DFT results

Cs4RuO5 (No. 5) / r²SCAN / mean atomic spin moment of ruthenium including its induced spin density: 1.98 μ_B
AgOsCl6 (No. 84) / r²SCAN shifted to the HSE06 gap / calculated absorption threshold measured from the band-gap energy: 0.07 eV / direct-transition absorption onset at α = 10 × 10⁴ cm⁻¹: 1.89 eV / α at 589 nm (direct transitions only): 20 per μm / theoretical maximum power conversion efficiency of a 0.5 μm thick solar cell from direct absorption: 27.2 %
GaAlSe3 (No. 36) / r²SCAN+rVV10 / CBM effective mass: 0.42 m0
Sr2Fe2Ge2C (No. 12) / r²SCAN / magnetic moment per atom: 0.00 μB per atom
Y4Fe2In5 (No. 10) / r²SCAN / cell volume per atom: 24.1 Å³/atom
BaMnO2Cl (No. 63) / r²SCAN+U / maximum spin moment within an atomic sphere: 3.22 μ_B
K2CaMgH6 (Fm-3m) / r²SCAN / E_hull: 32 meV per atom / cohesive energy E_c: 2.37 eV per atom / density ρ: 1.65 g/cm3
KMgNiIO6 (No. 149) / r²SCAN / hole effective mass m_h* in the (001) plane: 5.8 m0
LiAg2SbSe4 (No. 82) / r²SCAN+rVV10 / energy separation between the two highest valence bands: 0.06 eV
CrVO4-type indium orthovanadate / r²SCAN / conduction-band effective mass along c: 1.3 m0 / effective mass of electrons along the crystallographic b axis: 3.9 m0 / electron effective mass along a: 11 m0
Sr2NbMoO6 (P21/c) / r²SCAN+U / average Sr Bader charge: 1.63 e / average Nb Bader charge: 2.82 e / average Mo Bader charge: 2.00 e / average O Bader charge: -1.35 e
HfTiCo2Ir2Al2 (No. 115) / r²SCAN / magnetic moment per atom: 0.00 μB per atom
Na2TbMoO4(PO4) (No. 73) / HSE (remark: 4f levels left out) / calculated energy band gap: 5.76 eV
Tl2BaTe2 (R-3m) / r²SCAN shifted to the HSE06 gap + spin-orbit coupling / long-wavelength index of refraction: 3.08 / ε_∞: 9.49 / index of refraction n for 589 nm light: 3.89 / birefringence Δn at long wavelengths: 0.244 / birefringence value (Δn) at λ = 589 nm: 0.516 / direct-transition absorption onset at α = 1 × 10⁴ cm⁻¹: 1.69 eV
La3Ni4Si2 (No. 12) / r²SCAN / V_zz(Si): 1.08 ×10²¹ V/m² / (V_xx − V_yy)/V_zz at the Si site: 0.51
CsAg2Br3 (Cmcm) / r²SCAN+rVV10 shifted to the HSE06 gap / long-wavelength index of refraction: 1.89 / ε_∞: 3.56 / index of refraction n for 589 nm light: 1.94 / birefringence Δn at long wavelengths: 0.016 / birefringence value (Δn) at λ = 589 nm: 0.024 / Abbe number (ν_d): 20